Calculated properties

rMS-RPBEl gives a V(Zr)[0] center in Sc2ZrAlC in P4/mmm (30-atom simulation cell) a D(E) averaged from about 0.4 eV below to about 0.4 eV above E_F of 0.358 states/eV per atom.
hybrid DFT (HSE06) gives a V(In)[0] center in Ba9In4 in P-1 (26-atom simulation cell) a D(E) averaged from about 0.4 eV below to about 0.4 eV above E_F of 0.938 states/eV per atom.
mBEEF gives a Re(Ni) center in L12 MnNi3 (sublattice concentration 1/24) (remark: doubtful) a D(E) averaged from about 0.4 eV below to about 0.4 eV above E_F of 0.607 states/eV per atom, a spin polarization near E_F of -19.00 %, a total spin moment per cell of 41.37 μ_B and a maximum local spin moment of 3.623 μ_B.
DFT (r2SCAN) predicts that SrCaMoAgO6 in Cm has a D(E) averaged from about 0.4 eV below to about 0.4 eV above E_F of 0.227 states/eV per atom.
hybrid DFT (HSE06) predicts that an Au(Mg)[0] center in SrMg2YAu4 in R-3m (32-atom simulation cell) has a D(E) averaged from about 0.4 eV below to about 0.4 eV above E_F of 0.410 states/eV per atom.
hybrid DFT (HSE06) predicts that Sr2Cu4Ga3Sn in P-4m2 has a D(E) averaged from about 0.4 eV below to about 0.4 eV above E_F of 0.370 states/eV per atom.
hybrid DFT (HSE06) gives a neutral B interstitial in Au2Ag in I4/mmm (27-atom cell) a D(E) averaged from about 0.4 eV below to about 0.4 eV above E_F of 0.258 states/eV per atom.
optB86b-vdW predicts that an Ag(Ta) center in TaSi2 in P3_212 (sublattice concentration 1/9) has a D(E) averaged from about 0.4 eV below to about 0.4 eV above E_F of 0.311 states/eV per atom.
OFR2 predicts that Ru2Co2Cu4Al7Cd in I4mm (dopants on mutually distant sites) has a D(E) averaged from about 0.4 eV below to about 0.4 eV above E_F of 0.328 states/eV per atom.
DFT (r2SCAN) gives a Li(Ag) center in Ag3Sn in Pm-3m (sublattice concentration 1/24) (remark: doubtful) a D(E) averaged from about 0.4 eV below to about 0.4 eV above E_F of 0.274 states/eV per atom.
HSEsol gives a Hf(i)[0] center in Hf5Co2Au in I4/mcm (32-atom simulation cell) a D(E) averaged from about 0.4 eV below to about 0.4 eV above E_F of 0.627 states/eV per atom.
SG4 predicts that a Cu(Nb) center in Nb2C in P-3m1 (sublattice concentration 1/18) has a D(E) averaged from about 0.4 eV below to about 0.4 eV above E_F of 0.476 states/eV per atom.
hybrid DFT (HSE06) gives YZr2Ga9 in P4/mmm (remark: doubtful) a D(E) averaged from about 0.4 eV below to about 0.4 eV above E_F of 0.331 states/eV per atom.
WC predicts that a Tl(Lu)[0] center (8-fold site) in Lu5Tl3 in P6_3/mcm (32-atom simulation cell) has a D(E) averaged from about 0.4 eV below to about 0.4 eV above E_F of 0.966 states/eV per atom.
DFT (r2SCAN) gives a neutral Sn-on-Pd antisite in Pd2CuSn in P4/mmm (32-atom cell) a D(E) averaged from about 0.4 eV below to about 0.4 eV above E_F of 0.415 states/eV per atom.
HSE12s predicts that Si substituting for As (site 2 of 2) in Cs2Mo3As3 in P-6m2 (1 in 12) has a D(E) averaged from about 0.4 eV below to about 0.4 eV above E_F of 0.351 states/eV per atom.